Calculated properties

| Compound | Symmetry | Functional | Birefringence at 589 nm, if that lies below the direct gap | Refractive index at 589 nm, if that lies below the direct gap |
|---|---|---|---|---|
| orthorhombic Sn$_3$O$_4$ | Aea2, #41 | r2SCAN with independent particles and HSE06's gap, at 589 nm | 0.116 | 2.42 |
| tetragonal NaBa$_2$CuO$_4$ | I4/mmm, #139 | r2SCAN+rVV10 with independent particles and HSE06's gap, at 589 nm | 0.315 | 2.13 |
| monoclinic Ra$_3$Ga$_2$Se$_6$ | C2/c, #15 | r2SCAN+rVV10 with independent particles and HSE06's gap, at 589 nm | 0.086 | 2.48 |
| Ba3Ti3O6(BO3)2 | P-62m | r2SCAN with independent particles and HSE06's gap, at 589 nm | 0.156 | 2.11 |
| cubic K$_3$TaSe$_4$ | I$\bar{4}$3m, #217 | r2SCAN+rVV10 with independent particles and HSE06's gap, at 589 nm | 0.000 | 2.32 |
| monoclinic CsBr$_4$Cl | P2$_1$/m, #11 | r2SCAN+rVV10 with independent particles and HSE06's gap, at 589 nm | 0.915 | 2.25 |
| monoclinic AuPO$_4$ | C2/c, #15 | r2SCAN+rVV10 with independent particles and HSE06's gap, at 589 nm | 0.317 | 2.03 |
| tetragonal Ba$_2$ThS$_6$ | P4$_2$/nmc, #137 | r2SCAN+rVV10 with independent particles and HSE06's gap, at 589 nm | 0.122 | 2.44 |
| monoclinic Ag2Mo2O7 | P21/c | r2SCAN with independent particles and HSE06's gap, at 589 nm | 0.045 | 2.48 |
| Na3Hg6Sn4F23 | P1 | r2SCAN with independent particles and HSE06's gap, at 589 nm | 0.577 | 1.83 |
| Na4Sn3F10 | C2/c | r2SCAN with independent particles and HSE06's gap, at 589 nm | 0.065 | 1.63 |
| tetragonal Li$_2$BaS$_2$ | I4/mmm, #139 | r2SCAN+rVV10 with independent particles and HSE06's gap, at 589 nm | 0.012 | 2.23 |
| hexagonal K$_6$CdO$_4$ | P6$_3$mc, #186 | r2SCAN with independent particles and HSE06's gap, at 589 nm | 0.009 | 1.82 |
| monoclinic B$_2$S$_3$ | Cm, #8 | r2SCAN with independent particles and HSE06's gap, at 589 nm | 0.623 | 2.08 |
| Ca2SiSe4 | Pnma | r2SCAN+rVV10 with independent particles and HSE06's gap, at 589 nm | 0.059 | 2.30 |
| orthorhombic NaCuS | Cmcm, #63 | r2SCAN+rVV10 with independent particles and HSE06's gap, at 589 nm | 0.352 | 2.38 |
| triclinic In$_2$(BF$_4$)F | P$\bar{1}$, #2 | r2SCAN with independent particles and HSE06's gap, at 589 nm | 1.112 | 2.22 |
| Mg2ZnBN3 | Pmmm | r2SCAN+rVV10 with independent particles and HSE06's gap, at 589 nm | 0.262 | 2.06 |
| monoclinic Rb$_6$(TeO$_3$)TeF$_2$ | Cm, #8 | r2SCAN with independent particles and HSE06's gap, at 589 nm | 0.058 | 1.85 |
| tetragonal Na$_2$C$_2$ | I4$_1$/acd, #142 | r2SCAN with independent particles and HSE06's gap, at 589 nm | 0.116 | 1.66 |
| Hg2CdSnF6 | Pnnm | r2SCAN with independent particles and HSE06's gap, at 589 nm | 0.214 | 1.98 |
| tetragonal SrMg$_2$MoN$_4$ | I$\bar{4}$2m, #121 | r2SCAN with independent particles and HSE06's gap, at 589 nm | 0.017 | 2.49 |
| orthorhombic Zn$_2$SbBF$_4$ | P2$_1$2$_1$2$_1$, #19 | r2SCAN+rVV10 with independent particles and HSE06's gap, at 589 nm | 0.238 | 2.16 |
| fluorite CdF2 | Fm-3m | r2SCAN+rVV10 with independent particles and HSE06's gap, at 589 nm | 0.000 | 1.60 |